Simulation summary

Crystal, Space group, observed, Functional, Remark, Formation energy [eV per atom]
Li₄SnPbI₈, P1̄, -, DFT-PBEsol, -, -1.10
Ag₂GeS₃, P2₁/c, "Ag2GeS3 (Cmc21): formation enthalpy -198 kJ/mol (298 K, EMF)", DFT-PBEsol, -, -0.22
Hf₂TaSi₂, P4/mbm, -, rMS-RPBEl, doubtful: it includes the strain energy of another functional's geometry, -0.77
Np2NSb, R-3m, -, MACE-MPA-0 (machine-learned potential), -, -0.57
LaPtAuAl₅, Imm2, -, DFT-PBEsol, -, -0.72
SrSiO3, P-1, "SrSiO3 (C2/c): formation enthalpy -371.2 kcal/mol (single crystal, 298 K)", DFT-HSE06, doubtful: it includes the strain energy of another functional's geometry, -3.11
β-PbO2, P42/mnm, formation enthalpy -66.3 kcal/mol (298 K), DFT-r2SCAN, -, -1.00
IrAgPtNiAl4, Amm2, -, PET-OMat-S (machine-learned potential), -, -0.60
MgZnFe2Pd12, I4/mmm, -, TM, doubtful: it includes the strain energy of another functional's geometry, -0.23
LaRhSiN, P4/nmm, -, r2SCAN+SOC, -, -1.41
LuScMnFe₃C₄, C2, -, DFT-r2SCAN, -, -0.21
ReB2-type ruthenium diboride, -, -, r2SCAN+rVV10, doubtful: it includes the strain energy of another functional's geometry, -0.29
Hf₂Pd₂Au, Cmcm, -, DFT-r2SCAN, -, -0.73
Ga₃Al₃SbP₂As₃, Cm, -, PET-OMAD-S (machine-learned potential), -, -0.35
V₅Te₄, I4/m, -, DFT-PBEsol, -, -0.31
Sr2CaAg6, P6/mmm, -, PET-OMAD-S (machine-learned potential), -, -0.23